DFT results

Q: What does r2SCAN+rVV10 give for monoclinic zirconium tungstate (space group C2/m, #12) (evaluated at temperature T = 300 K)?
A: The frequency below which heat is carried (50%) is 46 cm-1 and the frequency below which heat is carried (90%) is 171 cm-1.

Q: What does r2SCAN give for monoclinic NaGeO(AsO₄) (space group C2/c, #15) (evaluated at temperature T = 600 K)?
A: The frequency below which heat is carried (50%) is 75 cm-1 and the frequency below which heat is carried (90%) is 297 cm-1.